With HSE06, we obtain for CrPd5Cu2 (space group I4/mmm) (on the lattice of CrNi5Cu2) (remark: doubtful: it relaxed to a cell whose proportions differ from the given one's by over 8%) a calculated band gap of 0.00 eV.